| compound | case | theory | remark | result |
|---|---|---|---|---|
| Si(100)-(2×1):H (one H per dimer atom) | reaction Si-H* + Al(OiPr)3 → Si-Al(OiPr)2* + iPrOH (ligand exchange on a hydrogen-ended surface), simulation box cross-sectional area: 1.18 nm2 | HSE06-D3(BJ)//r2SCAN+rVV10 | crowded by its periodic images; its k-points omit Γ, so the gap may be too wide | calculated gap of the thin slab with its surface states (at the transition state) 2.12 eV |
| chlorine-covered α-cristobalite SiO$_2$(101) at 4.9 Cl atoms/nm² | etch step (*O)2SiCl2 + HCl(g) + H2O(g) → (*O)SiCl3 + *OH + H2O(g) (HCl breaking the Si-O back bond, with H2O as the proton's relay; once the site has reacted with 1 HCl), simulation box with 1.63 nm² in-plane area | HSE06-D3(BJ)//r2SCAN+rVV10 | - | calculated gap of the thin slab with its surface states (before the step) 7.38 eV; highest occupied level of the slab (before the step, relative to vacuum) -8.96 eV; lowest unoccupied level of the slab (before the step, relative to vacuum) -1.57 eV; calculated gap of the thin slab with its surface states (at the transition state) 6.32 eV; calculated gap of the thin slab with its surface states (after the step, with any gaseous product gone) 7.12 eV; highest occupied level of the slab (after the step, with any gaseous product gone, relative to vacuum) -8.64 eV |
| a-Si$_3$N$_4$ with 4.3 NH$_2$/nm² and 4.3 NH/nm² | etch step (*N)Si(OH)3 + H2O(g) + H2O(g) → *NH + H2O(g) + Si(OH)4(g) (H2O breaking the last Si-N back bond, with a second H2O as the proton's relay; once the site has reacted with 2 H2O), Si site with initial Si-O bond lengths of 1.63, 1.64 and 1.64 Å and Si-N of 1.71 Å, cleavage of the 1.71 Å bond, 1.16 nm² surface cell | HSE06-D3(BJ)//r2SCAN+rVV10 | its edge-sharing tetrahedra may be unusually reactive; one patch of a glass that a learned potential made; one site of one small amorphous model; the surface is metastable, as it has a lower form | calculated gap of the thin slab with its surface states (after the step, with any gaseous product gone) 4.25 eV; highest occupied level of the slab (after the step, with any gaseous product gone, relative to vacuum) -5.11 eV; lowest unoccupied level of the slab (after the step, with any gaseous product gone, relative to vacuum) -0.85 eV |